DFT results

alpha-AuTi$_3$ (Pm$\bar{3}$m, No. 221) by PET-OMAD-S (machine-learned potential) => heat of formation -0.3 eV/atom
Bi$_5$SbSe$_4$Te$_5$ (Cm, No. 8), (001)-plane biaxial strain: +1.2% by GFN1-xTB (tight binding) => atomic volume 28 Å3/atom
europium ruthenium rhodium silicide (Eu$_4$RuRh$_6$Si$_6$) (Im$\bar{3}$m, No. 229) by PBE+U => net spin moment 1.6 μ_B/atom
Mn-Pd-Pt compound MnPdPt$_2$ (P4mm, No. 99) by PBEsol => density of states within about 0.2 eV of the Fermi energy 1.173 states/eV per atom, spin polarisation of the electronic states near the Fermi level 8.56 %, maximum atom-resolved spin moment 3.676 μB
barium scandium vanadium oxide (BaScVO$_4$) (Cmcm, No. 63) by PBE+U => atomic volume 14 Å3/atom
niobium vanadium oxide (NbVO$_4$) (Cmmm, No. 65), (001)-plane biaxial strain: +0.75% by MACE-MPA-0 (machine-learned potential) (remark: not the ground state) => atomic volume 12 Å3/atom
Fe-Co-Ni compound Fe$_3$Co$_2$Ni (Cmmm, No. 65), +1.5% [100] uniaxial strain by PBEsol => first-shell Fe bond distance (max.) 2.977 Å, mean transverse normal strain -0.561 %
Rb3Mg2FeF9 (P63/mmc) by PBE+U => net spin moment 0.3 μ_B/atom
chromium lead phosphide (Cr$_3$PbP) (P$\bar{4}$2$_1$m, No. 113) by r2SCAN+rVV10 (remark: doubtful) => net spin moment 0.2 μ_B/atom
C15 CaPd$_2$ by PBE => density of states within about 0.2 eV of the Fermi energy 0.583 states/eV per atom
Al$_6$P$_5$As (P3m1, No. 156) by PBEsol (remark: doubtful: the result may have an error that comes from the set-up or the analysis) => average electron effective mass 0.32 m_0
BaSr2Zn3O6 (C2) by PBEsol => average electron effective mass 0.35 m_0
tungsten molybdenum telluride (WMoTe$_4$) (P$\bar{6}$m2, No. 187) by rev-vdW-DF2 => mass density 8.603 g/cm³, mean nearest-neighbour distance 2.734 Å, lattice parameter a 3.535 Å, c 14.09 Å, avg. NN distance at the Te site (3 neighbors) 2.734 Å
CdHgZn2S4 (P3m1), +2% biaxial strain in the (0001) plane by Stillinger-Weber (force field) => atomic volume 23 Å3/atom
strontium copper arsenide (SrCu$_4$As$_2$) (R$\bar{3}$m, No. 166), -3% biaxial strain parallel to (0001), zero out-of-plane strain by MS2 => density of states within about 0.2 eV of the Fermi energy 0.275 states/eV per atom
tin molybdenum selenide (SnMoSe$_4$) (P$\bar{3}$m1, No. 164), at p = 3 GPa by PBE+D3(BJ) => lattice parameter a 3.464 Å, c 24.08 Å, mass density 7.042 g/cm³, mean nearest-neighbour distance 2.629 Å, smallest first-neighbour distance of molybdenum 2.562 Å, first-shell Mo bond distance (max.) 2.565 Å
tungsten molybdenum nitride (WMo$_3$N$_4$) (P$\bar{6}$m2, No. 187) by r²SCAN => heat of formation -0.4 eV/atom
PtAlPb (Imma) by PET-OMat-S (machine-learned potential) => lowest optical-branch frequency at the BZ center (negative for an imaginary mode) -48.17 1/cm
scandium indium gallium oxide (Sc$_2$InGaO$_6$) (P$\bar{3}$m1, No. 164) by AM05 => atomic volume 12 Å3/atom
Co-Pt-Ni compound Co$_2$PtNi$_5$ (P4/mmm, No. 123) by AM05 => net spin moment 0.9 μ_B/atom
PtPdTe$_2$Se$_2$ (P3m1, No. 156), +3% [11$\bar{2}$0] uniaxial strain by PBEsol => lattice parameter a 3.912 Å, c 19.38 Å, mass density 9.068 g/cm³, mean nearest-neighbour distance 2.592 Å, smallest first-neighbour distance of platinum 2.562 Å, first-shell Pt bond distance (max.) 2.667 Å
PbSi4C4Sn (P3m1) by PBEsol (remark: doubtful: it includes the strain energy of another functional's geometry) => heat of formation 0.3 eV/atom
Ag-Al compound Ag$_3$Al$_5$ (P4/mmm, No. 123) by EAM (force field) (remark: without LO-TO splitting) => highest optical phonon frequency at Γ 268 1/cm
Ag$_4$TeO$_5$ (P$\bar{1}$, No. 2), (010)-plane biaxial strain: -1% by mBJ (remark: doubtful: the k-points may have missed a band edge, or a crossing of bands) => calculated band gap E$_g$ 0.7 eV